SiS₂ in P2₁/c, nanosheet, 3L by PBE+D3(BJ) -> calculated lowest direct bandgap 3.219 eV
rutile TiO₂ in P4₂/mnm, neutral H interstitial (Hᵢ), 24-atom host supercell, O-rich regime by DFT-LDA -> ΔE_f -0.03 eV
Ga₂AlNP₂ in Imm2, (100)-oriented surface, 7.2 Å thick film by DFT (PBEsol) -> CBM depth below vacuum 4.65 eV
Rb₂CaSnCl₅Br in Amm2 by DFT (PBEsol) -> calculated band gap 2.46 eV